Calculated properties

[r²SCAN] U4Co4ZnAl (space group P4/m, No. 83): mass per unit volume = 12.41 g cm⁻³, E_compound − E_competing phases = 120 meV per atom, cohesive energy = 4.67 eV per atom, electronic density of states at the Fermi level N(E_F) = 1.00 per eV per atom
[r²SCAN] Ir2SiO6 (space group Pnma, No. 62): mass per unit volume = 8.56 g cm⁻³, E_compound − E_competing phases = 221 meV per atom, cohesive energy = 5.41 eV per atom, electronic density of states at the Fermi level N(E_F) = 0.11 per eV per atom
[r²SCAN] TlAuSe2 (space group P4/mbm): mass per unit volume = 8.36 g cm⁻³, cohesive energy = 2.91 eV per atom, electronic density of states at the Fermi level N(E_F) = 0.038 per eV per atom
[r²SCAN] KGd4H3Br8 (space group P21/m, No. 11): mass per unit volume = 5.18 g cm⁻³, E_compound − E_competing phases = 49 meV per atom, cohesive energy = 3.87 eV per atom
[r2SCAN+U] NiGeWO6 (space group P2/c): mass per unit volume = 7.47 g cm⁻³, E_compound − E_competing phases = 25 meV per atom
[r2SCAN+rVV10] Bi2IrTe5 (space group P21/m, No. 11): mass per unit volume = 7.91 g cm⁻³, E_compound − E_competing phases = 98 meV per atom, cohesive energy = 3.35 eV per atom, electronic density of states at the Fermi level N(E_F) = 0.23 per eV per atom
[r²SCAN] La4Ni2Ru (space group I-42d): mass per unit volume = 7.29 g cm⁻³, E_compound − E_competing phases = 43 meV per atom, cohesive energy = 4.72 eV per atom, electronic density of states at the Fermi level N(E_F) = 0.30 per eV per atom
[r²SCAN] K2ReCl2F4 (space group Pnma, No. 62): mass per unit volume = 3.51 g cm⁻³, E_compound − E_competing phases = 35 meV per atom, cohesive energy = 4.05 eV per atom
[r²SCAN] RbBaNiIrO6 (space group R-3m): mass per unit volume = 6.90 g cm⁻³, E_compound − E_competing phases = 22 meV per atom, cohesive energy = 4.71 eV per atom
[r2SCAN+U+rVV10] GeW2O7 (space group P4/nmm): mass per unit volume = 5.53 g cm⁻³, E_compound − E_competing phases = 287 meV per atom, electronic density of states at the Fermi level N(E_F) = 0.21 per eV per atom
[r²SCAN] Mg3InN3 (space group P-31m, No. 162): mass per unit volume = 4.28 g cm⁻³, E_compound − E_competing phases = 261 meV per atom, cohesive energy = 3.55 eV per atom
[r²SCAN] Mn3AsPo2 (space group P63/mmc, No. 194): mass per unit volume = 7.74 g cm⁻³, cohesive energy = 3.07 eV per atom, electronic density of states at the Fermi level N(E_F) = 0.364 per eV per atom
[r2SCAN+rVV10] Y2ScNi2Bi5 (space group P-4m2, No. 115): mass per unit volume = 9.35 g cm⁻³, E_compound − E_competing phases = 28 meV per atom, cohesive energy = 4.19 eV per atom, electronic density of states at the Fermi level N(E_F) = 0.40 per eV per atom
[r²SCAN] TcO3 (space group Pnma): mass per unit volume = 4.83 g cm⁻³, E_compound − E_competing phases = 86 meV per atom, cohesive energy = 5.06 eV per atom
[r2SCAN+rVV10] La2SnO5 (space group Pna21, No. 33): mass per unit volume = 6.92 g cm⁻³, E_compound − E_competing phases = 82 meV per atom, cohesive energy = 6.34 eV per atom
[r²SCAN] U2Nb (space group P6/mmm, No. 191), nonmagnetic calculation: mass per unit volume = 16.56 g cm⁻³, cohesive energy = 5.77 eV per atom, electronic density of states at the Fermi level N(E_F) = 1.344 per eV per atom
[r²SCAN] BaAl2O3(TeO3) (space group P-1, No. 2): mass per unit volume = 5.02 g cm⁻³, E_compound − E_competing phases = 68 meV per atom, cohesive energy = 5.49 eV per atom
[r2SCAN+rVV10] NaBi2 (space group C2/m, No. 12): mass per unit volume = 7.35 g cm⁻³, E_compound − E_competing phases = 45 meV per atom, cohesive energy = 2.29 eV per atom, electronic density of states at the Fermi level N(E_F) = 0.07 per eV per atom
[r2SCAN+rVV10] B2O2S (space group P1): mass per unit volume = 2.05 g cm⁻³, E_compound − E_competing phases = 37 meV per atom, cohesive energy = 6.12 eV per atom
[r2SCAN+rVV10] BiPa2S6 (space group P-1, No. 2): mass per unit volume = 7.46 g cm⁻³, E_compound − E_competing phases = -18 meV per atom, cohesive energy = 5.30 eV per atom
[r²SCAN] CuMgGe3N5 (space group P21, No. 4): mass per unit volume = 5.48 g cm⁻³, E_compound − E_competing phases = 68 meV per atom, cohesive energy = 4.42 eV per atom
[r2SCAN+rVV10] Cu5(BO3)Se (space group C2/m): mass per unit volume = 5.49 g cm⁻³, E_compound − E_competing phases = 156 meV per atom, cohesive energy = 4.62 eV per atom
[r2SCAN+U] La2NiInO6 (space group P21/c, No. 14): mass per unit volume = 7.01 g cm⁻³, E_compound − E_competing phases = 34 meV per atom
[r²SCAN] Y2Fe3Ir (space group R-3m, No. 166): mass per unit volume = 8.69 g cm⁻³, cohesive energy = 5.23 eV per atom, electronic density of states at the Fermi level N(E_F) = 0.399 per eV per atom
[r²SCAN] Ti3Cr3GaGe2 (space group P-62m, No. 189): mass per unit volume = 6.35 g cm⁻³, E_compound − E_competing phases = 80 meV per atom, cohesive energy = 4.27 eV per atom, electronic density of states at the Fermi level N(E_F) = 0.50 per eV per atom
[r2SCAN+U] Mg3TiO4 (space group P-3m1): mass per unit volume = 3.96 g cm⁻³, E_compound − E_competing phases = 60 meV per atom
[r2SCAN+rVV10] ordered InTe0.5Se2.5 (space group P1, No. 1): mass per unit volume = 5.37 g cm⁻³, E_compound − E_competing phases = 25 meV per atom, cohesive energy = 3.07 eV per atom
[r²SCAN] ThMnAlGe (space group Cmcm, No. 63): mass per unit volume = 7.80 g cm⁻³, E_compound − E_competing phases = 87 meV per atom, cohesive energy = 4.69 eV per atom, electronic density of states at the Fermi level N(E_F) = 0.53 per eV per atom
[r²SCAN] RuAl2Si (space group P42/mnm, No. 136): mass per unit volume = 4.54 g cm⁻³, E_compound − E_competing phases = 219 meV per atom, cohesive energy = 4.89 eV per atom, electronic density of states at the Fermi level N(E_F) = 0.49 per eV per atom
[r2SCAN+rVV10] TiTa2O7 (space group P21/c, No. 14), nonmagnetic calculation: mass per unit volume = 7.63 g cm⁻³, cohesive energy = 7.35 eV per atom
[r²SCAN] Zn2ZrGeN4 (space group Cc, No. 9): mass per unit volume = 6.14 g cm⁻³, E_compound − E_competing phases = 27 meV per atom, cohesive energy = 4.66 eV per atom
[r²SCAN] Ca4TiAs4 (space group P-43n, No. 218): mass per unit volume = 3.58 g cm⁻³, E_compound − E_competing phases = -18 meV per atom, cohesive energy = 4.04 eV per atom